Calculated properties

rhombohedral ZnNaSeH (space group R-3m), biaxial ε_∥ = +0.75%, (11-20) plane; r²SCAN+SOC; E_strain: 0.436 meV/atom; average in-plane stress (σ_xx + σ_yy)/2 (tensile > 0): 0.505 GPa
Sc2GaAlN4 (space group P4/mmm), -2.4% biaxial strain in the (001) plane; PBEsol; E_strain: 18.15 meV/atom; average in-plane stress (σ_xx + σ_yy)/2 (tensile > 0): -12.33 GPa